Calculated properties

amorphous Al$_{2}$O$_{3}$ with 7.2×10¹⁴ OH/cm², reaction O-H* + MoCl5 → O-MoCl4* + HCl at a full inhibitor layer of butanoic acid (bound by nPrCOOH + OH* → C4H7O2* + H2O; 4.5 per nm²), less one molecule per cell,, surface cell area 1.11 nm², p = 10 Pa by transition-state theory on HSE06-D3(BJ)//r2SCAN+rVV10 (remark: not checked against measurements; an unconfirmed saddle; one patch of a glass that a learned potential made; the reference layer relaxed to a lower form; the slab has a lower form; with estimated vibrations) → Arrhenius activation energy at 400 °C, relative to the adsorbed state 1.91 eV, log10 of the first-order rate constant for reaction of the adsorbed species, in s⁻¹, at 400 °C -1.1, lg of the reactive collision probability at the surface at 400 °C -7.3
methylated amorphous SiO2 (a model of SiOCH), with 2.8 Si-CH3 and 1.4 OH per nm², reaction O-H* + Ru(EtCp)2 → O-Ru(EtCp)* + EtCpH (Ru(EtCp)2 = bis(ethylcyclopentadienyl)ruthenium) at a full inhibitor layer of 1,3-dimethylimidazol-2-ylidene (bound by IMe + H* → C5H9N2*; 0.7 per nm²), 1.45 nm² cell, gas at 10 Pa by transition-state theory on ωB97M-V//r2SCAN+rVV10 (remark: not checked against measurements; one patch of a glass that a learned potential made; the slab may have a lower form; with estimated vibrations) → Arrhenius activation energy at 250 °C, relative to the adsorbed state 2.49 eV, log10 of the first-order rate constant for reaction of the adsorbed species, in s⁻¹, at 250 °C -10.8, log10 k$_{r}$ (reverse reaction, k$_{r}$ in s⁻¹) at 250 °C 5.6, E$_{a}$ for desorption of the gaseous product (Arrhenius, 250 °C) 1.41 eV, base-10 logarithm of the product desorption rate constant in s⁻¹ at 250 °C 5.6, lg of the reactive collision probability at the surface at 250 °C -21.0
bare Cu(111), reaction Hf(NMe2)4 → C8H23HfN4* + H* (by C-H scission; Hf(NMe2)4 = tetrakis(dimethylamido)hafnium) at a full inhibitor layer of pyrrole (bound by pyrrole → C4H4N* + ½ H2; 4.0 per nm²), less one molecule per cell,, 1.48 nm² cell, gas at 10 Pa by transition-state theory on rev-vdW-DF2//r2SCAN+rVV10 (remark: not checked against measurements; with estimated vibrations) → Arrhenius activation energy at 250 °C, relative to the adsorbed state 0.78 eV, log10 of the first-order rate constant for reaction of the adsorbed species, in s⁻¹, at 250 °C 5.6, log10 k$_{r}$ (reverse reaction, k$_{r}$ in s⁻¹) at 250 °C 9.8, lg of the reactive collision probability at the surface at 250 °C -8.5
amorphous HfO$_{2}$ with 6.7×10¹⁴ OH/cm², reaction O-H* + Hf(MeCp)2Me2 → O-Hf(MeCp)2Me* + CH4 (Hf(MeCp)2Me2 = dimethylbis(methylcyclopentadienyl)hafnium) at a full inhibitor layer of (dimethylamino)trimethylsilane (bound by SiMe3(NMe2) + H* → SiC3H9* + C2H7N; 2.5 per nm²), less one molecule per cell,, surface cell area 1.19 nm², p = 10 Pa by transition-state theory on HSE06-D3(BJ)//r2SCAN+rVV10 (remark: not checked against measurements; one patch of a glass that a learned potential made; with estimated vibrations) → Arrhenius activation energy at 250 °C, relative to the adsorbed state 1.46 eV, log10 of the first-order rate constant for reaction of the adsorbed species, in s⁻¹, at 250 °C -2.5, lg of the reactive collision probability at the surface at 250 °C -9.5
a-Si$_{3}$N$_{4}$ with 4.3 NH$_{2}$/nm² and 4.3 NH/nm², reaction N-H* + MoCl5 → N-MoCl4* + HCl at a full inhibitor layer of methanesulfonic acid (bound by MeSO3H + NH2* → CH3SO3* + NH3; 3.4 per nm²), surface cell area 1.16 nm², p = 10 Pa by transition-state theory on r2SCAN+rVV10 (remark: not checked against measurements; an unconfirmed saddle; its edge-sharing tetrahedra may be unusually reactive; one patch of a glass that a learned potential made; the slab has a lower form; with estimated vibrations) → Arrhenius activation energy at 400 °C, relative to the adsorbed state 2.12 eV, log10 of the prefactor of the reaction from the adsorbed state in s⁻¹ at 400 °C 13.2, log10 of the first-order rate constant for reaction of the adsorbed species, in s⁻¹, at 400 °C -2.7, log10 k$_{r}$ (reverse reaction, k$_{r}$ in s⁻¹) at 400 °C -0.5, lg of the reactive collision probability at the surface at 400 °C -16.0
TiN(111), with a full layer of O in the places of the next N, and H on one O in three, reaction O-H* + SiMe2(NMe2)2 → O-SiMe2(NMe2)* + HNMe2 (SiMe2(NMe2)2 = bis(dimethylamino)dimethylsilane), 0.93 nm² cell, gas at 10 Pa by transition-state theory on r2SCAN+rVV10 (remark: this method missed its lab check on sticking probabilities; from a constrained structure, not a true saddle; with estimated vibrations) → Arrhenius activation energy at 250 °C, relative to the adsorbed state 1.55 eV, log10 of the prefactor of the reaction from the adsorbed state in s⁻¹ at 250 °C 13.2, log10 of the first-order rate constant for reaction of the adsorbed species, in s⁻¹, at 250 °C -1.8, lg of the reactive collision probability at the surface at 250 °C -9.7
silicon (100) surface, 2×1 dimer reconstruction, with one hydrogen atom on each dimer atom, reaction Si-H* + Ru(dmbd)(CO)3 → Si-Ru(CO)3(dmbd·H)* (Ru(dmbd)(CO)3 = tricarbonyl(2,3-dimethylbutadiene)ruthenium), surface cell area 1.18 nm², p = 10 Pa by transition-state theory on r2SCAN+rVV10 (remark: this method missed its lab check on sticking probabilities; the saddle may be that of another motion) → Arrhenius activation energy at 250 °C, relative to the adsorbed state 1.44 eV, log10 of the prefactor of the reaction from the adsorbed state in s⁻¹ at 250 °C 12.5, log10 of the first-order rate constant for reaction of the adsorbed species, in s⁻¹, at 250 °C -1.4, log10 k$_{r}$ (reverse reaction, k$_{r}$ in s⁻¹) at 250 °C 1.4, log10(r$_{fwd}$ / s⁻¹) per site at 250 °C, reverse reaction neglected -10.8
clean W(110) surface, reaction MoO2Cl2 → MoOCl2* + O* at a full inhibitor layer of pyridine (bound by pyridine → C5H4N* + ½ H2; 4.7 per nm²), less one molecule per cell,, surface cell area 1.48 nm², p = 10 Pa by transition-state theory on r2SCAN+rVV10 (remark: not checked against measurements; from a constrained structure, not a true saddle; the inhibitors move aside, over an unknown barrier; the rate leaves out the wait in a deeper state, so may be far too fast; the top may be a constrained point on the way into the layer; with estimated vibrations) → Arrhenius activation energy at 400 °C, relative to the adsorbed state 1.44 eV, log10 of the prefactor of the reaction from the adsorbed state in s⁻¹ at 400 °C 13.6, log10 of the first-order rate constant for reaction of the adsorbed species, in s⁻¹, at 400 °C 2.8, log10 k$_{r}$ (reverse reaction, k$_{r}$ in s⁻¹) at 400 °C -12.4, lg of the reactive collision probability at the surface at 400 °C 0.0
clean Ru(0001) surface, reaction HfCp(NMe2)3 → C11H22HfN3* + H* (by C-H scission; HfCp(NMe2)3 = (cyclopentadienyl)tris(dimethylamido)hafnium) at a full inhibitor layer of diethyl sulfide (bound by Et2S → C2H5S* + C2H5*; 2.5 per nm²), surface cell area 1.57 nm², p = 10 Pa by transition-state theory on r2SCAN+rVV10 (remark: not checked against measurements; an unconfirmed saddle; the inhibitors move aside, over an unknown barrier; with estimated vibrations) → Arrhenius activation energy at 250 °C, relative to the adsorbed state 0.96 eV, log10 of the prefactor of the reaction from the adsorbed state in s⁻¹ at 250 °C 8.4, log10 of the first-order rate constant for reaction of the adsorbed species, in s⁻¹, at 250 °C -0.9, log10 k$_{r}$ (reverse reaction, k$_{r}$ in s⁻¹) at 250 °C 11.0, lg of the reactive collision probability at the surface at 250 °C -12.4